Computed values

rev-vdW-DF2 gives MoOBr3* → MoOBr2* + Br* on Mo(110) already carrying 8.9 × 10¹⁴ C adatoms/cm² (surface cell area 1.12 nm²) (remark: this method missed its lab check on clean surfaces' barriers; the layer has a lower arrangement that the search missed; the surface itself rearranges; may include a further rebuilding of the surface; the clean surface was searched harder than the layer) a transition-state energy relative to that on the clean surface, both referenced to the gas phase of -0.08 eV.
RPBE//rev-vdW-DF2 gives the reaction Cu(hfac)2* → Cu(hfac)* + hfac* on Al-terminated θ-CuAl2(001) precovered with 2.7 C2H5 per nm² (1.83 nm² cell, hfac: hexafluoroacetylacetonate) (remark: the surface itself rearranges; DFT didn't follow the whole path; it binds differently on the clean surface) a transition-state energy relative to that on the clean surface, both referenced to the gas phase of 1.67 eV.
RPBE//rev-vdW-DF2 gives Rh(CH2CHCH2)3(a) → Rh(CH2CHCH2)2(a) + CH2CHCH2(a) on oxygen-precovered rhodium (111) at 5.1 O nm⁻² (surface cell area 1.57 nm²) (remark: the clean surface was searched harder than the layer; only an estimate, as no saddle converged; the clean surface's value is doubtful) a transition-state energy relative to that on the clean surface, both referenced to the gas phase of 0.12 eV.
r2SCAN+rVV10//rev-vdW-DF2 predicts that the reaction Ir(MeCp)(chd)* + O* → Ir(cyclo[CH2CHCHCHCHCH])(MeCp)* + OH* on Ir(111) precovered with 5.0 O per nm² (1.61 nm² cell, chd: 1,3-cyclohexadiene) (remark: the same calculation in rev-vdW-DF2 missed its lab check on clean surfaces' barriers; the clean surface's cell may differ in width) has a transition-state energy relative to that on the clean surface, both referenced to the gas phase of -0.09 eV.
rev-vdW-DF2 predicts that the reaction cyclo[C(CHC)CHCHCHCH]* → CHCHCHC(CH)CHC* on Ru(0001) precovered with 3.9 O per nm² (surface cell area 1.02 nm²) (remark: this method missed its lab check on clean surfaces' barriers) has a transition-state energy relative to that on the clean surface, both referenced to the gas phase of 0.85 eV.
RPBE//rev-vdW-DF2 gives the reaction Ni(CH2CHCH2)(Cp)* → Ni(cyclo[CCHCHCHCH])(CH2CHCH2)* + H* on Al/Ni-terminated NiAl(110) precovered with 0.6 Ni(Cp) per nm² (surface cell area 1.64 nm²) (remark: DFT didn't follow the whole path; the clean surface's cell may differ in width) a transition-state energy relative to that on the clean surface, both referenced to the gas phase of 0.05 eV.
rev-vdW-DF2 gives the reaction Ni(acac)2* + H* → Ni(acac)* + Hacac* on Ni/Si-terminated NiSi(111) precovered with 2.6 H per nm² (1.54 nm² cell, Hacac: acetylacetone (enol), acac: acetylacetonate) (remark: this method missed its lab check on clean surfaces' barriers; only an estimate, as no saddle converged; it binds differently on the clean surface; the clean surface's cell may differ in width; the clean surface's value is doubtful) a transition-state energy relative to that on the clean surface, both referenced to the gas phase of 1.25 eV.
RPBE//rev-vdW-DF2 gives the reaction Si2H6* → SiH3SiH2* + H* on Si-terminated CoSi2(111) precovered with 3.6 CO per nm² (1.12 nm² cell) (remark: the clean surface's value is doubtful; it binds differently on the clean surface) a transition-state energy relative to that on the clean surface, both referenced to the gas phase of 0.91 eV.